Calculated properties

Compound & Space group & Theory & Average volume per atom [A^3/atom] \\
\hline
Al$_4$P$_3$As & R$\bar{3}$m, no. 166 & MACE-MPA-0 (machine-learned potential) & 17 \\